Computed values

When the reaction AlF* → Al* + F* on Al-terminated D023-ZrAl3(110) is calculated with rev-vdW-DF2, the transition-state Al–F bond length for the bond being broken is 2.50 Å, the ν‡ (magnitude of the imaginary frequency, fixed slab) is 88 cm^-1, the net charge on the adsorbate at the saddle point (Bader partitioning) is -0.71 e and the zero-point energy correction to the forward activation energy is -0.02 eV.